Simulation summary

Task: estimate the r2SCAN with HSE06 band edges result for the point defect Alᵢ in cubic LiAlGe (space group F4̄3m) (growth conditions most conducive to defect formation) (remark: further charges may be stable).
Answer: defect formation energy at the valence band maximum (q = +2) 2.38 eV, defect formation energy at the valence band maximum (q = +1) 2.10 eV and defect formation energy at the valence band maximum (q = 0) 2.51 eV

Q: What does HSE06 hybrid DFT give for the (111) face of tetragonal Ca₃MgTe₄ (space group P4/mmm) (outermost layer a half layer of MgTe, subsurface CaTe, from the bulk band edges)?
A: The E_vac − E_VBM is 4.98 eV.

Task: estimate the r2SCAN meta-GGA result for the (101) surface of Sc3P2 (space group Pnma) (ending in P (out of Sc2P) over 2 Sc (out of Sc2P) and ScP).
Answer: displacement of surface phosphorus atoms away from the middle of the slab -0.28 Å

Q: What does r2SCAN+rVV10 give for the (110) face of tetragonal ordered Hg₀.₇₅Cd₀.₂₅S (space group I4̄2m) (outermost layer HgCdS₂, subsurface Hg₂S₂, from the bulk band edges)?
A: The conduction band minimum below the vacuum level is 5.66 eV.